Computed values

According to PBEsol, niobium diarsenide (NbAs2) in Pa-3 (remark: doubtful: it includes the strain energy of another functional's geometry) has a formation energy of 0.2 eV/atom.